Calculations on SrSn in Cmcm, orthorhombic with DFT-r2SCAN yield a states at the Fermi level per eV per atom of its element (Sr 4d) of 0.40, a states at the Fermi level per eV per atom of its element (Sn 5s) of 0.029 and a states at the Fermi level per eV per atom of its element (Sn 5p) of 0.27. Calculations on Sc4RuRh2Sn in R-3m, rhombohedral with DFT-r2SCAN yield a states at the Fermi level per eV per atom of its element (Sc 3d) of 0.24, a states at the Fermi level per eV per atom of its element (Ru 4d) of 0.36, a states at the Fermi level per eV per atom of its element (Rh 4d) of 0.41, a states at the Fermi level per eV per atom of its element (Sn 5s) of 0.051 and a states at the Fermi level per eV per atom of its element (Sn 5p) of 0.21. With DFT-r2SCAN, we obtain for Pd4Pt2Zn in C2/m a states at the Fermi level per eV per atom of its element (Pd 4d) of 1.14, a states at the Fermi level per eV per atom of its element (Pt 5d) of 1.34 and a states at the Fermi level per eV per atom of its element (Zn 3d) of 0.013. Calculations on PtZnGe in P4/nmm, tetragonal with DFT-r2SCAN yield a states at the Fermi level per eV per atom of its element (Pt 5d) of 0.19, a states at the Fermi level per eV per atom of its element (Zn 3d) of 0.005, a states at the Fermi level per eV per atom of its element (Ge 4s) of 0.069 and a states at the Fermi level per eV per atom of its element (Ge 4p) of 0.32. Calculations on TaVCoPt in Pmmm with DFT-r2SCAN yield a states at the Fermi level per eV per atom of its element (Ta 5d) of 0.52, a states at the Fermi level per eV per atom of its element (V 3d) of 0.88, a states at the Fermi level per eV per atom of its element (Co 3d) of 0.37 and a states at the Fermi level per eV per atom of its element (Pt 5d) of 0.19. Calculations on RbAmTe4 in P4/nbm, tetragonal with r²SCAN+rVV10 yield a states at the Fermi level per eV per atom of its element (Am 6d) of 0.14, a states at the Fermi level per eV per atom of its element (Am 5f) of 1.43, a states at the Fermi level per eV per atom of its element (Te 5s) of 0.005 and a states at the Fermi level per eV per atom of its element (Te 5p) of 0.30. With DFT-r2SCAN, we obtain for Gd2Ir2Cu in Immm, orthorhombic a states at the Fermi level per eV per atom of its element (Gd 5d) of 0.48, a states at the Fermi level per eV per atom of its element (Gd 4f) of 0.019, a states at the Fermi level per eV per atom of its element (Ir 5d) of 0.46 and a states at the Fermi level per eV per atom of its element (Cu 3d) of 0.19. Calculations on La3Pd2In3 in P-62m, hexagonal with DFT-r2SCAN yield a states at the Fermi level per eV per atom of its element (La 5d) of 0.85, a states at the Fermi level per eV per atom of its element (La 4f) of 0.12, a states at the Fermi level per eV per atom of its element (Pd 4d) of 0.14, a states at the Fermi level per eV per atom of its element (In 5s) of 0.041 and a states at the Fermi level per eV per atom of its element (In 5p) of 0.64.